DFT results

HSE06 with spin-orbit coupling where it matters, at 300 K predicts that SnIn2MgAs4 in I-42m, tetragonal has an electron density-of-states effective mass (HSE06) of 0.06 m0. HSE06 with spin-orbit coupling where it matters, at 300 K gives In3CuSe5 in P1, triclinic an electron density-of-states effective mass (HSE06) of 0.13 m0.